According to r²SCAN+rVV10, the band of the Hf-O stretch of OH bonded to Hf (mixed with the torsion of OH bonded to Hf; one mode per cell) at the reacting site before the step O-H* + AlEt3 → O-AlEt2* + C2H6 on hydroxylated monoclinic HfO2(-111), with 2.3 terminal OH and 2.3 bridging OH per nm² (1.3 nm² cell) (remark: not checked against measurements) has an IR intensity per cell from the dynamic dipole normal to the surface of 1.4 km/mol. According to r²SCAN+rVV10, an unsupported 4-cation-layer ZrO$_2$ (001) slab cleaved from the tetragonal P42/nmc phase (H$_2$O adsorbed on both surfaces at 2 per 26 Å² each, indexed to lattice parameters 3.6, 3.6 and 5.2 Å) (remark: not checked against measurements; it may have no barrier to the lower form; only metastable) has a magnitude of the in-plane relative cation–anion displacement in the middle of the slab of 0.046 Å and a magnitude of the cation off-centring relative to the anions, perpendicular to the surface, at the centre of the film of 0.000 Å. According to HSE06, the (Au$_{Si}$–Li$_{i}$) defect complex in Si (lowest-energy configuration for each charge state) (remark: the spin is unsure) has an algebraically smallest eigenvalue of P$_{ij}$, the elastic dipole tensor, in the 0 charge state (positive if the crystal expands) of 2.8 eV, a middle principal value of the elastic dipole tensor P$_{ij}$ at q = 0 (positive = expands the crystal) of 2.8 eV and an elastic dipole tensor, max. principal value (q = 0, > 0 for expansion) of 10.9 eV. At the r²SCAN+rVV10 level, HfCp(NMe2)3 adsorbed on bare Mo(110) (coverage 0.89 per nm², intact) (remark: partly dissociated, with a bond stretched by over 18%) shows a Bader charge on the adsorbate (net, positive for electron loss) of -1.13 e and a Φ(with adsorbate) − Φ(without adsorbate) of -1.39 eV. At the r²SCAN ΔSCF on r²SCAN+rVV10 geometries level, a C atom (in a molecule with no bond to the surface; bonded to 3 H and C; one of 6 alike) of intact adsorbed SiH2(NHtBu)2 on Si$_3$N$_4$(0001) (β phase, NH$_2$: 6.0 nm⁻², NH: 6.0 nm⁻²) (θ = 0.67 nm⁻²) (remark: its lab check passed, but had no case like this) shows a C 1s binding energy (referenced to the vacuum level of the adsorbate-free surface, calibrated to one measured line) of 288.97 eV. At the r²SCAN level, a near-interface oxygen interstitial in SiO$_2$/Si(001) model 2 (a-SiO$_2$, 5.7 Å from interface 2, bonding 1 O + 1 Si (charge 0) / 2 Si (charge -2)) (remark: one site in one model; shallow levels aren't counted) shows a stable charge state at the Si VBM of 0.00 e and a q at E$_F$ = E$_{CBM}$ of Si of -2 e. According to finite-field PBEsol, those unreacted O-H bonds that were held in place (13 per cell) around the step O-H* + (O)2MoF4* → (O)3MoF3* + HF (earlier: MoF6 binds at O-H and loses F as HF, then the grafted group loses F as HF to another O-H) on hydroxylated α-Al$_2$O$_3$(0001) (15.3 bridging OH/nm²) (1.4 nm² supercell) (remark: not checked against measurements; the product may have lower forms; each bond is taken as a local mode) has a sum of the infrared intensities of their stretching vibrations after the step, for light polarized along the surface normal of 160 km/mol. According to HISS, an O$_{i}$ center in hexagonal La$_2$O$_3$ (space group P$\bar{3}$m1) (M$_{tot}$ = 0 μ_B at q = 0, M$_{tot}$ = 1 μ_B at q = -1, metastable state at q = -1) (remark: one charge is never the lowest (negative U); such values missed their lab check) has a ΔE$_{rel}$ at q = 0, initial geometry q = -1 of 1.08 eV, a mean number of phonons emitted (Huang–Rhys factor) on relaxing in charge state 0 from the charge -1 geometry of 31, a ħω_eff, charge state q = 0, along the 0/-1 configuration coordinate of 30 meV and a ħω_eff, charge state q = -1, along the 0/-1 configuration coordinate of 28 meV.